Simulation summary

compound & space group & system & method & remark & result \\
\hline
thallium-doped SiGe (F-43m) with a dopant concentration of 7.3×10²⁰ atoms/cm³ (3.12% of the germanium replaced) & - & ordered alloy, neutral dopants in a periodic supercell, undoped r2SCAN lattice parameters, without SOC & DFT-r2SCAN & the same calculation in HSE06 missed its lab check & optical m* for p-type carriers 0.322 m₀; unscreened Drude plasma energy 1.77 eV \\
amorphous InGaZnO4 & - & O atom (bonded to 2 In and 2 Ga; to 1 In and 2 Ga without the defect; 3.23 Å from the defect) at an O vacancy (charge 0; the missing O was bonded to 1 In, 1 Ga and 2 Zn; nearest metals In at 1.7 Å, Ga at 1.7 Å, Zn at 2.4 Å, Zn at 2.8 Å and In at 3.6 Å) & DFT-r2SCAN & not checked against measurements; a learned potential made the glass; with the core hole its sign may differ & initial-state oxygen 1s core-electron binding energy minus its mean value in the film without defects 0.28 eV; O 1s binding energy shift in the initial-state approximation, relative to the same atom without the defect 0.03 eV \\
an isolated pair of neutral Li and Pd atoms & - & lowest electronic state found, the interaction energy over the bare nuclei's repulsion & scalar-relativistic r²SCAN & not checked against measurements & V(r)/[Z₁Z₂e²/(4πε₀r)] at a separation of 0.1 Å 0.468; V(r)/[Z₁Z₂e²/(4πε₀r)] at a separation of 0.125 Å 0.403; V(r)/[Z₁Z₂e²/(4πε₀r)] at a separation of 0.15 Å 0.351; V(r)/[Z₁Z₂e²/(4πε₀r)] at a separation of 0.2 Å 0.275; V(r)/[Z₁Z₂e²/(4πε₀r)] at a separation of 0.25 Å 0.223; V(r)/[Z₁Z₂e²/(4πε₀r)] at a separation of 0.3 Å 0.180 \\
CH2NH on Si-terminated MnP-type RhSi(011), axes b < a < c & - & - & detailed balance with unit sticking on optB88-vdW//rev-vdW-DF2 & the same calculation in rev-vdW-DF2 missed its lab check on binding energies & log10(kd/s⁻¹) for desorption at 200 °C 3.0; log10(kd/s⁻¹) for desorption at 300 °C 5.6; log10(kd/s⁻¹) for desorption at 400 °C 7.4 \\
monoclinic P21/c HfO2 doped with 6.25% Ce on the cation sites & - & -2% biaxial strain relative to the polar phase's (111) plane, lowest-energy orientation for this phase, one Hf30Ce2O64 SQS cell & HSE06 on r²SCAN+rVV10 geometries & not checked against measurements; the monoclinic phase is strongly distorted & highest occupied state relative to that of the polar Pca2_1 film (anion alignment) -0.12 eV; conduction band minimum relative to that of the polar Pca21 film (aligned at the anions) -0.05 eV \\
amorphous HfO2 surface bearing 6.7 OH groups per nm² & - & reaction O-H* + RuCpEt(CO)2 → O-Ru(C5H5)(CO)2* + C2H6 (RuCpEt(CO)2 = dicarbonyl(cyclopentadienyl)(ethyl)ruthenium), surface cell area 1.19 nm² & r²SCAN+rVV10 & this method missed its lab check on barriers; one patch of a glass that a learned potential made & energy barrier with respect to the adsorbed state 1.77 eV; apparent activation energy relative to the separated reactants 0.71 eV \\
gas-phase reaction Si(NHiPr)(NMe2)3 → Si(NH2)(NMe2)3 + propene & - & - & r²SCAN-D4//PBE0-D3(BJ) & not checked against measurements & reaction enthalpy at 298 K 71.7 kJ/mol \\
SiHF2(ads) → SiHF(ads) + F(ads) on the Ru(0001) surface & - & - & harmonic transition-state theory on optB88-vdW//rev-vdW-DF2 & the same calculation in rev-vdW-DF2 missed its lab check on barriers; a bond is so stretched that an adsorbate may be little more than its pieces; further bonds break past the saddle & log10 of the reverse rate coefficient in s⁻¹ per surface site at 300 °C, for unit coverages of the reacting species 10.2 \\
Cu & Fm-3m & free-standing 1.86 nm thick (111) film, 9 atomic layers, with 9 F atoms/nm² adsorbed in an ordered layer on the top face, 300 K, current along [10-1] & DFT-r2SCAN & not checked against measurements & Sharvin conductance per unit width with EF shifted by -0.2 eV 21.1 G₀/nm; Sharvin conductance per unit width with EF shifted by -0.1 eV 21.6 G₀/nm; Sharvin conductance per unit width with EF shifted by +0.1 eV 20.2 G₀/nm; Sharvin conductance per unit width with EF shifted by +0.2 eV 20.3 G₀/nm \\
CoSi & P213, #198 & isolated 0.76 nm thick (111) slab, Co-terminated upper face with the next Si layer 0.71 Å below the cut, dissimilar lower face, 12 atomic layers, I ∥ [10-1] at 300 K & PBEsol on rescaled r²SCAN geometries & not checked against measurements; functionals differ widely on its moments & Sharvin conductance per unit width with EF shifted by -0.2 eV 3.02 G₀/nm; Sharvin conductance per unit width with EF shifted by -0.1 eV 2.92 G₀/nm; Sharvin conductance per unit width with EF shifted by +0.1 eV 2.41 G₀/nm; Sharvin conductance per unit width with EF shifted by +0.2 eV 2.32 G₀/nm \\
4H-SiC & P63mc, #186 & S substitutional on C complexed with a N substitutional on C, 4H polytype, charge +1, Cs symmetry, local vibrational mode: the 2nd highest of 2, in a phonon gap & DFT-r2SCAN & its lab check passed, but had no case like this & wave number within the harmonic approximation 661 cm^-1; harmonic vibrational frequency (96-site supercell, single k-point) 646 cm^-1; harmonic frequency ω with nitrogen-15 substituted for the defect's nitrogen-14 atom 648 cm^-1; wavenumber ν̃ in the harmonic approximation (Si-30 replacing one Si-28 atom 1.87 Å away from the defect's N) 659 cm^-1 \\
perovskite SrSnO3 & - & (001) film at +1% biaxial strain, space group Pnma, pseudocubic axes a ≤ b & PBEsol on r²SCAN+rVV10 geometries & not checked against measurements & ⟨Z*aa⟩ of O -2.29 e; average O Born charge Z* parallel to b -2.29 e; average dynamical effective charge of oxygen in the c direction -2.25 e \\
gaseous Mo(CO)(NH3) & - & name: ammine(carbonyl)molybdenum & CCSD(T)//ωB97X-D3(BJ) & not checked against measurements & ionization energy without geometry relaxation 5.68 eV; adiabatic IP 5.37 eV; vertical electron affinity EA_v 0.61 eV; adiabatic electron affinity EA_ad 0.67 eV; anion vertical detachment energy 0.65 eV \\
MgAlSi & Pnma, #62 & - & LAK & not checked against measurements & total Fermi surface area, summed over both spins 20.1 Å⁻²; Fermi velocity averaged over the Fermi surface 10.0 ×10⁵ m/s; g(EF), electronic density of states per atom at the Fermi level 0.237 states/(eV atom) \\
breaking of the Ge-O bond in a cluster model of GeO2, Ge(OH)3-OGeH3, on reaction with F⁻ in the aqueous phase & - & plus 3 explicit H2O, etchant conc. 1 M, proceeding associatively & ωB97M-V/SMD//B3LYP-D4 & this method missed its lab check & electronic energy change from the isolated reactants to the product complex -63.3 kJ/mol \\
the second transition state in the aqueous cleavage of the Si-Si bond of SiH(GeH3)(SiH3)-SiH3 (a cluster model of SiGe) by HF2⁻ & - & 3 further explicit waters, etchant at 1 mol/L, associative path; at this point: Si-Si breaks and 2 H transfers & B3LYP-D4/C-PCM & - & r(Si–Si_leaving) 3.435 Å; absolute value of the imaginary frequency 1123 cm^-1 \\
second transition state in the aqueous cleavage of the Ge-Ge bond of Ge(OH)3-GeH3 (a cluster model of germanium) by HF & - & 3 further explicit waters, etchant at 1 mol/L, associative path; at this point: Ge-Ge breaks & B3LYP-D4/C-PCM & - & r(Ge–Ge_leaving) 3.559 Å; absolute value of the imaginary frequency 66 cm^-1 \\
reaction SiCl2OC(CH3)(CHC(CH3)(O))* → acac* + SiCl2* on Ni/Si-terminated NiSi(010) (axes b < a < c) & - & acac: acetylacetonate & rev-vdW-DF2 & not checked against measurements & energy change of the surface reaction, each species adsorbed on its own -0.68 eV \\
unsupported (112) nanosheet comprising 8 cationic layers of t-Hf0.5Zr0.5O2 (P42/nmc) & - & indexed using lattice parameters 3.6, 3.6 and 5.2 Å, alternating planes of hafnium and zirconium, uptake of 3 NH3 per 37 Å² cell on each face & r²SCAN+rVV10 & not checked against measurements; it may have no barrier to the lower form; some molecules are loosely bound and turn easily; sensitive to the arrangement of H; only metastable; the k-mesh can miss a band edge & depth of the bulk conduction band minimum below the mean vacuum level of the two faces 0.35 eV \\
the gas-phase dissociative electron attachment e⁻ + SOCl → SCl + O⁻ & - & - & CCSD(T)//ωB97X-D3(BJ) & not checked against measurements & thermodynamic energy threshold E_thr at 0 K 3.30 eV \\
amorphous In-Ga-Zn-O (In:Ga:Zn = 2:3:1) & - & In atom (bonded to 6 O; 3.64 Å from the defect) at an O vacancy holding one H (charge -1; as H on metal; the missing O was bonded to 1 In, 2 Ga and 1 Zn; nearest metals Zn at 1.5 Å, Ga at 1.8 Å, Ga at 2.1 Å, Zn at 2.6 Å and In at 3.6 Å) & HSE06 on r²SCAN geometries & such values missed their lab check, which had only other elements; a learned potential made the glass; metals trap two of the electrons, and in HSE06 such forms are almost never as stable as charge +1 & ¹¹⁵In NMR quadrupolar coupling parameter C_Q -172 MHz \\
an adlayer of acac on Rh(211) & - & 1.07 nm² cell, acac: acetylacetonate & rev-vdW-DF2 & not checked against measurements & mean energy of formation per adspecies at a surface density of 0.9 nm⁻², relative to CH4(g), H2O(g) and H2(g) 3.60 eV; mean energy of formation per adspecies at a surface density of 1.9 nm⁻², relative to CH4(g), H2O(g) and H2(g) 3.68 eV; mean energy of formation per adspecies at a surface density of 2.8 nm⁻², relative to CH4(g), H2O(g) and H2(g) 3.88 eV; mean energy of formation per adspecies at a surface density of 3.7 nm⁻², relative to CH4(g), H2O(g) and H2(g) 4.49 eV; mean energy of formation per adspecies at a surface density of 4.7 nm⁻², relative to CH4(g), H2O(g) and H2(g) 4.84 eV \\
clean (110) surface of molybdenum & - & reaction C2F3O* → CF3* + CO* at a full inhibitor layer of CF3COOH (bound by CF3COOH → C2OF3* + O* + ½ H2; 3.9 per nm²), surface cell area 1.54 nm² & r²SCAN+rVV10 & this method missed its lab check on layers' densities and losses & barrier height 1.89 eV \\
antiparallel PtSe2 bilayer at the midpoint of the sliding path from AbC AcB to AbC BaC & - & under -2% biaxial strain, stacking listed bottom to top, anions in uppercase & HSE06-D3(BJ) on r²SCAN+rVV10 geometries & not checked against measurements; sensitive to the layer spacing, which this method didn't relax & relative energy ΔE (reference: AbC AcB stacking) 41.22 meV per unit cell \\
bcc Mo(110) / one sheet of graphene / bcc Mo(110) junction & - & layers listed bottom up, coincidence at 6:8:6 surface cells, strain ≤ 2.3%, successive twists 7° then 7° between close-packed directions, zigzag direction for the 2D sheet & r²SCAN+rVV10 & an idealized interface; a layer is distorted or partly rebuilt & Q_Bader/A of the lower Mo 2.7 e/nm²; net Bader charge per area of the graphene -5.5 e/nm²; net charge per unit area of the top Mo from Bader analysis 2.7 e/nm² \\
breaking of the Al-O bond in a cluster model of Al2O3, Al(OH)2(H2O)-OAl(OH)2(H2O), on reaction with Cl⁻ in the aqueous phase & - & with 3 extra explicit water molecules and 1 M etchant, route where the new group first attaches to the metal & ωB97M-V/SMD//B3LYP-D4 & this method missed its lab check; the change with temperature is unreliable; the metal has fewer neighbors than in many solids, so may react far more easily than its film; the metal may hold too few waters; ωB97M-V's barriers on metals are below measured ones; forms with a further bridge, which can be much lower, were left out & Δ‡G at 80 °C (greatest increase from the reactants or any preceding local minimum) 47.1 kJ/mol; per-bond log10 TST rate (rate in s⁻¹) for 1 M etchant at T = 80 °C 5.9 \\
the aqueous equilibrium [GeF4(OH)2]²⁻ + HF ⇌ [GeF5(OH)]²⁻ + H2O & - & - & ωB97M-V/C-PCM//B3LYP-D4 with no outer waters & not checked against measurements, and ωB97M-V/SMD's mean absolute error on binding constants is 8.1 log units & log K at 25 °C 10.1 \\
substitutionally doped 2H-MoS2 (P63/mmc, V on Mo, site fraction 12.5%, N_V = 2.3×10²¹ cm⁻³) & - & layered bulk, neutral dopants in a periodic supercell, undoped r2SCAN+rVV10 lattice parameters, without SOC & LAK on r²SCAN+rVV10 geometries & not checked against measurements & calculated host bandgap before doping 1.080 eV \\
the gas-phase dissociation RhCp(CO)(PH3) → RhCp(PH3) + CO & - & - & PBE0-D3(BJ)//ωB97X-D3(BJ) & not checked against measurements; a ground state's spin is unsure & bond dissociation energy at 0 K 2.49 eV \\
interstitial H in amorphous In-Ga-Zn oxide (In:Ga:Zn = 2:1:3) & - & 162-atom sample no. 7 & HSE06 + transition-state theory with r²SCAN prefactors & a learned potential made the glass; the activation energy is too high, to judge by measurements & log10 of the defect diffusion coefficient in cm²/s at 100 °C, with the Fermi level at the CBM and trapping at charge -1 -18.1; log10 of the defect diffusion coefficient in cm²/s at 200 °C, with the Fermi level at the CBM and trapping at charge -1 -14.6; log10 of the defect diffusion coefficient in cm²/s at 300 °C, with the Fermi level at the CBM and trapping at charge -1 -12.3; log10 of the defect diffusion coefficient in cm²/s at 400 °C, with the Fermi level at the CBM and trapping at charge -1 -10.7 \\
Ir(Me-amd)(CO)2-based thermal ALD of iridium on iridium (111) with SiH4 as the second reactant & - & doses: 10 Pa for 2 s then 100 Pa for 10 s, with 5 s purges, Me-amd: N,N'-dimethylacetamidinate & a mean-field microkinetic model on rev-vdW-DF2 (worse than guessing on published processes) & this model missed its lab check; the model has no sink for the precursor's carbon, so any that stays limits growth; by-products leave only because the model's crowding weakens their binding; unlimited, CVD-like growth from an endless supply of gas, with solid Si favoured & net Ir deposition per ALD cycle at 300 °C 3.4 atoms/nm²; net Ir deposition per ALD cycle at 400 °C 170 atoms/nm² \\
polar o-Hf0.5Zr0.5O2 co-doped on the cation sublattice with Y (12.5%) and W (6.25%) & - & stress-free, one Hf13Zr13Y4W2O64 SQS, monodomain, 1 = long axis, 3 = polarization direction with fluorite as the nonpolar reference & r²SCAN+rVV10 & not checked against measurements & second-order elastic constant C44 84 GPa; second-order elastic constant C55 77 GPa; second-order elastic constant C66 112 GPa \\